Simulation summary

Within r2SCAN + spin-orbit coupling + Boltzmann transport with a constant mean free path, LaZnGa (P63/mmc) (r2SCAN structure) (remark: the same calculation in r2SCAN missed its lab check; the mean Hall coefficient's sign depends on the scattering that is assumed) is found to have an ordinary Hall coefficient for B ∥ a and ω$_{cτ}$ ≪ 1 at 295 K (R$_{H}$ < 0 for electrons) of -0.746 ×10⁻¹⁰ m³/C, a normal Hall coefficient at 295 K in a weak magnetic field parallel to c (negative for n-type conduction) of -1.51 ×10⁻¹⁰ m³/C and an orientationally averaged weak-field ordinary Hall coefficient at 295 K of -1.00 ×10⁻¹⁰ m³/C.
Within DD-PBE0, hydrogen interstitial (H_i) in amorphous Ga-Zn oxide with Ga:Zn = 1:1 (N = 162 atoms, sample 4, E$_{F}$ − E$_{CBM}$ = 0, with respect to ½H$_{2}$) (remark: a learned potential made the glass; the activation energy is too high, to judge by measurements) is found to have a formation energy of the most stable site plus percolation barrier for migration, charge +1 of 1.47 eV.
the gas-phase formation of Ga(CH$_{3}$O)(CH$_{3}$)$_{2}$ and CH$_{4}$ from Ga(CH$_{3}$)$_{3}$ and CH$_{3}$OH by protonolysis was studied in ωB97X-D3(BJ), where its new Ga–O bond length in the first product equals 1.80 angstrom, its Ga–O Mayer bond order in the first product (new bond) equals 1.02, its Hirshfeld charge of Ga in the first product equals 0.56 e, its distance between the newly bonded H and C atoms in the second product equals 1.10 angstrom and its Mayer's bond order for the new hydrogen-carbon bond in the second-listed product equals 1.00.
An In atom (neighbours O at 2.06, 2.10, 2.18, 2.22 and 2.26 Å; nearest metal Zn at 3.11 Å; 4.61 Å from the defect) at an O vacancy (charge +1; the missing O was bonded to 3 In and 1 Zn; nearest metals Zn at 1.8 Å, In at 2.0 Å, In at 2.3 Å, In at 2.5 Å and Ga at 3.6 Å) in amorphous InGaZnO4 was studied in r²SCAN (remark: a learned potential made the glass; this form is never the stable one in HSE06), where its local s spin magnetization inside the PAW sphere equals 0.005 electrons, its p component of the local spin magnetization in the PAW sphere equals 0.002 electrons and its d-orbital spin population in the atom's PAW sphere equals 0.000 electrons.